Simulation summary

| compound | space group | theory | E_f [eV atom⁻¹] |
|---|---|---|---|
| gallium aluminum oxide GaAl3O6 | Imm2, no. 44 | HSE06 | -2.79 |
| manganese tin germanide Mn4SnGe | P4/nmm, no. 129 | r2SCAN | -0.02 |
| Ta18W12TlIn5 | Pmm2 | r2SCAN | -0.05 |
| potassium thulium zirconium selenide KTmZrSe4 | P21/c, no. 14 | r2SCAN+rVV10 | -1.83 |
| Sc-Zr-Ga compound Sc2ZrGa | Cmcm, no. 63 | r2SCAN | -0.34 |
| copper vanadium molybdenum sulfide Cu2V2Mo7S18 | C2/m, no. 12 | r2SCAN | -0.93 |
| scandium cobalt nickel silicide Sc5Co4Ni4Si2 | I41/a, no. 88 | r2SCAN | -0.54 |
| GdZn2RuN16H32Cl8 | P2/m, no. 10 | r2SCAN+rVV10 | -0.48 |